Calculated properties

Ru(chd)(CO)3 adsorbed on Ru(0001) precovered with 7.5 O per nm² (1.59 nm² cell, chd: 1,3-cyclohexadiene) was studied in rev-vdW-DF2, where its shortest Ru_ads–Ru_surf distance equals 2.67 Å, its shortest C–Ru bond length between adsorbate and surface equals 1.95 Å, its shortest O–Ru bond length between adsorbate and surface equals 2.18 Å, its d_max(Ru-C) within the adsorbate equals 2.27 Å, its longest intra-adsorbate C-C bond length equals 1.53 Å and its d_max(C-O) within the adsorbate equals 1.25 Å.